First-principles data

TiRu₃Al₆ (space group Amm2), (010) biaxial strain, ε = +1% by r2SCAN meta-GGA => longest Ti–neighbour distance in the first coordination sphere 3.154 Å, strain along the (010) plane normal -0.648 %